Calculated properties

Calculations on an In atom (bonded to 6 O at 2.09 to 2.34 Å) in amorphous oxide of In and Ga in the atomic ratio 2:1 (pristine structure from quench run 7) with HSE06 on r2SCAN geometries (remark: such values missed their lab check, which had only other elements; a learned potential made the glass) yield a ¹¹⁵In quadrupolar coupling constant C_Q of -210 MHz.

Calculations on an In atom (neighbours O at 2.08, 2.15, 2.19, 2.25 and 2.61 Å; H at 1.82 Å; nearest metal In at 3.04 Å; 1.82 Å from the defect) at interstitial H (charge -1; as H on metal; nearest metals In at 1.8 Å, In at 1.9 Å, Zn at 2.6 Å, In at 3.2 Å and Zn at 3.5 Å) in amorphous In-Zn oxide (In:Zn = 2:1) with HSE06 on r2SCAN geometries (remark: such values missed their lab check, which had only other elements; a learned potential made the glass; usually not the lowest form at this charge) yield a ¹¹⁵In quadrupolar coupling constant C_Q of 333 MHz and a η (EFG) of 0.20.

Calculations on an In atom (bonded to 5 O; to 6 O without the defect; 2.17 Å from the defect) at an O vacancy (charge 0; the missing O was bonded to 2 In, 1 Ga and 1 Zn; nearest metals Zn at 1.5 Å, Ga at 1.7 Å, In at 2.2 Å, In at 2.7 Å and In at 3.2 Å) in amorphous indium gallium zinc oxide with an atomic ratio of In:Ga:Zn = 3:2:1 with LAK on r2SCAN geometries (remark: such values missed their lab check, which had only other elements; a learned potential made the glass) yield a ¹¹⁵In quadrupolar coupling constant C_Q of 212 MHz.